Calculated properties

1. NbNi2 (Immm): SOGGA (remark: without LO-TO splitting) ω_max(Γ) 250 cm⁻¹
2. In2GaPSb2 (I-4m2): PBEsol (remark: without LO-TO splitting) ω_max(Γ) 284 cm⁻¹
3. GaSnO3 (P-31m): PBEsol (remark: without LO-TO splitting) ω_max(Γ) 710 cm⁻¹
4. Zn2NiO3 (P-3m1): SevenNet-l3i5 (machine-learned potential) (remark: without LO-TO splitting) ω_max(Γ) 475 cm⁻¹
5. Sn₄C₃O (R-3m, #166): MACE-MPA-0 (machine-learned potential) (remark: without LO-TO splitting) ω_max(Γ) 363 cm⁻¹
6. Sc2In2P3F3 (C2): PET-MAD-S 1.6 (machine-learned potential) (remark: without LO-TO splitting) ω_max(Γ) 443 cm⁻¹
7. TiSSe, two-dimensional structure: GFN1-xTB (tight binding) (remark: without LO-TO splitting) ω_max(Γ) 307 cm⁻¹
8. SrHOI (P6₃mc, #186): SevenNet-0 (machine-learned potential) (remark: without LO-TO splitting) ω_max(Γ) 3627 cm⁻¹
9. Sr₂Co₃Sb₄ (P-4m2, #115): PET-OMat-S (machine-learned potential) (remark: without LO-TO splitting) ω_max(Γ) 260 cm⁻¹
10. Co₆NiGe₄ (P3m1, #156): r2SCAN (remark: doubtful; without LO-TO splitting) ω_max(Γ) 308 cm⁻¹
11. InAl₃P₄ (Amm2, #38), (100)-plane biaxial strain: +1%: PBEsol (remark: without LO-TO splitting) ω_max(Γ) 420 cm⁻¹
12. V5CoGe2 (P-4m2): MACE-MPA-0 (machine-learned potential) (remark: without LO-TO splitting) ω_max(Γ) 237 cm⁻¹
13. NdScAs (I4/mmm, #139): SevenNet-l3i5 (machine-learned potential) (remark: without LO-TO splitting) ω_max(Γ) 245 cm⁻¹
14. KAl6 (Pm-3m): HSE06 (remark: without LO-TO splitting) ω_max(Γ) 520 cm⁻¹
15. CoPd₄Ga₅ (P4/mmm, #123): MACE-MPA-0 (machine-learned potential) (remark: without LO-TO splitting) ω_max(Γ) 191 cm⁻¹
16. NiAgIr₆ (P4/mmm, #123): HSE06 (remark: without LO-TO splitting) ω_max(Γ) 234 cm⁻¹
17. C₂₆H₁₆ (P-1, #2), pressurized to 1.5 GPa: r2SCAN+D3(BJ) (remark: without LO-TO splitting) ω_max(Γ) 3209 cm⁻¹
18. InAlB₂N₄ (P3m1, #156): LDA (remark: without LO-TO splitting) ω_max(Γ) 1161 cm⁻¹
19. Hg2SnGeP4 (I-4): MACE-MPA-0 (machine-learned potential) (remark: without LO-TO splitting) ω_max(Γ) 314 cm⁻¹
20. MnBPb (P2₁/m, #11): PET-OMat-S (machine-learned potential) (remark: without LO-TO splitting) ω_max(Γ) 988 cm⁻¹
21. Y3CoScS7 (P63): SevenNet-0 (machine-learned potential) (remark: without LO-TO splitting) ω_max(Γ) 361 cm⁻¹
22. ZrSnS₂Se₂ (C2/m, #12): rVV10 (remark: without LO-TO splitting) ω_max(Γ) 288 cm⁻¹
23. Pt2CuZn (Pmmm): PBEsol (remark: without LO-TO splitting) ω_max(Γ) 226 cm⁻¹
24. Ni2SbAsO8 (Imm2): PBEsol (remark: without LO-TO splitting) ω_max(Γ) 770 cm⁻¹